| Crystal | Case | Functional | Remark | Result |
|---|---|---|---|---|
| a-InGaZnO4 (cooling rate 3 K/ps) | O atom (bonded to 1 Ga and 2 Zn; 3.33 Å from the defect) at an O vacancy holding one H (charge +1; as H on metal; the missing O was bonded to 2 In and 1 Ga; nearest metals Ga at 1.8 Å, In at 2.0 Å, In at 2.4 Å, Zn at 3.2 Å and Zn at 3.3 Å) | LAK on r2SCAN geometries | such values missed their lab check; a learned potential made the glass | ¹⁷O NMR quadrupolar coupling parameter C_Q 3.41 MHz |
| the gas-phase reaction MoO2Br2 + Si(OH)3(Si(OH)3) → Mo(OSi(OH)3)2Br2 | second reactant: a molecular model of an oxygen vacancy, which is an Si-Si bond; surface modeled: silica | ωB97X-D3(BJ) | the new group bends back onto the metal, which a surface may not allow | Hirshfeld charge at the Mo center of the product 0.69 e; Hirshfeld charge on the less positive Si at the reaction site in the product 0.56 e; Hirshfeld charge on the more positive Si at the reaction site in the product 0.58 e |